Computed values

r2SCAN+rVV10 predicts that the reaction [CH3O3S]* + Ru(EtCp)2 → EtCp* + [CH3O3S]Ru(EtCp) (Ru(EtCp)2 = bis(ethylcyclopentadienyl)ruthenium) at a full inhibitor layer of methanesulfonic acid (bound by MeSO3H + OH* → CH3SO3* + H2O; 3.4 per nm²) on amorphous SiO2 surface with an OH density of 4.1 nm⁻² (simulation cell cross-section 1.45 nm²) (remark: not checked against measurements; from a constrained structure, not a true saddle; one patch of a glass that a learned potential made; the constraint may raise the top; the slab has a lower form) has a transition-state energy (relative to the separated reactants) of 2.92 eV and an activation barrier (from the adsorbed state) of 3.70 eV.